First-principles data

formula  symmetry  system  observed  theory  remark  result
CuAl2-type Ta2Ni  I4/mcm, tetragonal  temperature: 300 K  -  r2SCAN  metallic, and in good metals electrons carry most of the heat; the lattice part leaves out scattering by electrons, so may be too high  electronic thermal conductivity κ_e at 300 K estimated using the Wiedemann-Franz law 18 W m-1 K-1; lattice thermal conductivity along the a axis 17 W m-1 K-1; lattice thermal conductivity along [010] 17 W m-1 K-1; LTC along the c-axis 24 W m-1 K-1
D022 TiAl3  -  temperature: 300 K  -  r2SCAN  metallic, and in good metals electrons carry most of the heat; the lattice part leaves out scattering by electrons, so may be too high  electronic thermal conductivity κ_e at 300 K estimated using the Wiedemann-Franz law 77 W m-1 K-1; lattice thermal conductivity κ_L of an individual 100 nm crystallite along the a axis 34 W m-1 K-1; phonon thermal conductivity in the b direction inside one 100 nm grain 34 W m-1 K-1; intragrain lattice thermal conductivity along c for a grain size of 100 nm 14 W m-1 K-1
NbPd2  Immm, orthorhombic  temperature: 300 K  -  r2SCAN  metallic, and in good metals electrons carry most of the heat; the lattice part leaves out scattering by electrons, so may be too high  electronic thermal conductivity κ_e at 300 K estimated using the Wiedemann-Franz law 59 W m-1 K-1; lattice thermal conductivity along the a axis 15 W m-1 K-1; lattice thermal conductivity along [010] 13 W m-1 K-1; LTC along the c-axis 10 W m-1 K-1
Ta3B2  P4/mbm  at 300 K  -  r2SCAN  metallic, and in good metals electrons carry most of the heat; the lattice part leaves out scattering by electrons, so may be too high  electronic thermal conductivity κ_e at 300 K estimated using the Wiedemann-Franz law 79 W m-1 K-1; lattice heat conductivity 170 W m-1 K-1; lattice contribution to thermal conductivity in the isotopically pure limit 170 W m-1 K-1; lattice thermal conductivity κ_L for 100 nm grains 41 W m-1 K-1; lattice thermal diffusivity 65 mm²/s; C_V 2.65 MJ/(m³ K); heat-capacity-weighted anharmonic linewidth (% of frequency) 0.095
WRu3  P-6m2, hexagonal  temperature: 300 K  -  r2SCAN  metallic, and in good metals electrons carry most of the heat; the lattice part leaves out scattering by electrons, so may be too high  electronic thermal conductivity κ_e at 300 K estimated using the Wiedemann-Franz law 40 W m-1 K-1; lattice thermal conductivity along the a axis 22 W m-1 K-1; lattice thermal conductivity along [010] 22 W m-1 K-1; LTC along the c-axis 9.8 W m-1 K-1
YSi3  I4/mmm, tetragonal  temperature: 300 K  -  r2SCAN  metallic, and in good metals electrons carry most of the heat; the lattice part leaves out scattering by electrons, so may be too high  electronic thermal conductivity κ_e at 300 K estimated using the Wiedemann-Franz law 19 W m-1 K-1; lattice thermal conductivity along the a axis 3.2 W m-1 K-1; lattice thermal conductivity along [010] 3.2 W m-1 K-1; LTC along the c-axis 3.6 W m-1 K-1
purple plague (AuAl2)  -  temperature: 300 K  -  r2SCAN  metallic, and in good metals electrons carry most of the heat; the lattice part leaves out scattering by electrons, so may be too high  electronic thermal conductivity κ_e at 300 K estimated using the Wiedemann-Franz law 120 W m-1 K-1; lattice heat conductivity 26 W m-1 K-1; lattice contribution to thermal conductivity in the isotopically pure limit 26 W m-1 K-1; lattice thermal conductivity κ_L for 100 nm grains 13 W m-1 K-1; lattice thermal diffusivity 12 mm²/s; C_V 2.09 MJ/(m³ K); heat-capacity-weighted anharmonic linewidth (% of frequency) 0.57
PtTe2  P-3m1, trigonal  temperature: 300 K  -  r2SCAN+rVV10  metallic, and in good metals electrons carry most of the heat; the lattice part leaves out scattering by electrons, so may be too high  Wiedemann–Franz estimate of the electron thermal conductivity in r2SCAN at 300 K 22 W m-1 K-1; lattice thermal conductivity along the a axis 18 W m-1 K-1; lattice thermal conductivity along [010] 18 W m-1 K-1; LTC along the c-axis 3.4 W m-1 K-1
Ca3Pd2  R-3, rhombohedral  temperature: 300 K  -  r2SCAN  metallic, and in good metals electrons carry most of the heat; the lattice part leaves out scattering by electrons, so may be too high  electronic thermal conductivity κ_e at 300 K estimated using the Wiedemann-Franz law 36 W m-1 K-1; lattice thermal conductivity along the a axis 1.2 W m-1 K-1; lattice thermal conductivity along [010] 1.2 W m-1 K-1; LTC along the c-axis 1.3 W m-1 K-1
C40 TiSi2  -  temperature: 300 K  TiSi2 (Fddd): thermal conductivity 46.4 W/(m K) (293 K); TiSi2 (ε): thermal conductivity 46.4 W/(m K) (293 K)  r2SCAN  metallic, and in good metals electrons carry most of the heat; the lattice part leaves out scattering by electrons, so may be too high  electronic thermal conductivity κ_e at 300 K estimated using the Wiedemann-Franz law 54 W m-1 K-1; lattice thermal conductivity along the a axis 21 W m-1 K-1; lattice thermal conductivity along [010] 21 W m-1 K-1; LTC along the c-axis 24 W m-1 K-1
FeB-type HfSi  -  temperature: 300 K  -  r2SCAN  metallic, and in good metals electrons carry most of the heat; the lattice part leaves out scattering by electrons, so may be too high  electronic thermal conductivity κ_e at 300 K estimated using the Wiedemann-Franz law 41 W m-1 K-1; lattice heat conductivity 40 W m-1 K-1; lattice contribution to thermal conductivity in the isotopically pure limit 48 W m-1 K-1; lattice thermal conductivity κ_L for 100 nm grains 16 W m-1 K-1; lattice thermal diffusivity 18 mm²/s; C_V 2.16 MJ/(m³ K); heat-capacity-weighted anharmonic linewidth (% of frequency) 0.25
MoN  P63/mmc, hexagonal  temperature: 300 K  MoN (phase not stated): thermal conductivity 16 W/(m K) (ceramic, 298 K, pressed and sintered)  r2SCAN  metallic, and in good metals electrons carry most of the heat; the lattice part leaves out scattering by electrons, so may be too high  electronic thermal conductivity κ_e at 300 K estimated using the Wiedemann-Franz law 39 W m-1 K-1; lattice heat conductivity 25 W m-1 K-1; lattice contribution to thermal conductivity in the isotopically pure limit 31 W m-1 K-1; lattice thermal conductivity κ_L for 100 nm grains 17 W m-1 K-1; lattice thermal diffusivity 7.8 mm²/s; C_V 3.16 MJ/(m³ K); heat-capacity-weighted anharmonic linewidth (% of frequency) 0.75
Sr2Pd2In  C2/c, monoclinic  temperature: 300 K  -  r2SCAN  metallic, and in good metals electrons carry most of the heat; the lattice part leaves out scattering by electrons, so may be too high  electronic thermal conductivity κ_e at 300 K estimated using the Wiedemann-Franz law 27 W m-1 K-1; lattice heat conductivity 2.1 W m-1 K-1; lattice contribution to thermal conductivity in the isotopically pure limit 2.1 W m-1 K-1; lattice thermal conductivity κ_L for 100 nm grains 1.6 W m-1 K-1; lattice thermal diffusivity 1.3 mm²/s; C_V 1.58 MJ/(m³ K); heat-capacity-weighted anharmonic linewidth (% of frequency) 1.5
NiPt3Si4  P21/m, monoclinic  temperature: 300 K  -  r2SCAN  metallic, and in good metals electrons carry most of the heat; the lattice part leaves out scattering by electrons, so may be too high  electronic thermal conductivity κ_e at 300 K estimated using the Wiedemann-Franz law 32 W m-1 K-1; lattice thermal conductivity along the a axis 4.2 W m-1 K-1; lattice thermal conductivity along [010] 5.1 W m-1 K-1; LTC along the c-axis 3.7 W m-1 K-1
Ti4C3N  Pm-3m  at 300 K  -  r2SCAN  metallic, and in good metals electrons carry most of the heat; the lattice part leaves out scattering by electrons, so may be too high  electronic thermal conductivity κ_e at 300 K estimated using the Wiedemann-Franz law 48 W m-1 K-1; lattice heat conductivity 39 W m-1 K-1; lattice contribution to thermal conductivity in the isotopically pure limit 42 W m-1 K-1; lattice thermal conductivity κ_L for 100 nm grains 21 W m-1 K-1; lattice thermal diffusivity 14 mm²/s; C_V 2.89 MJ/(m³ K); heat-capacity-weighted anharmonic linewidth (% of frequency) 0.61
L10-ordered MnIr  -  temperature: 300 K  -  r2SCAN  metallic, and in good metals electrons carry most of the heat; the lattice part leaves out scattering by electrons, so may be too high  PBEsol Wiedemann-Franz electronic thermal conductivity κ_el at 300 K 78 W m-1 K-1; lattice thermal conductivity along the a axis 19 W m-1 K-1; lattice thermal conductivity along [010] 19 W m-1 K-1; LTC along the c-axis 15 W m-1 K-1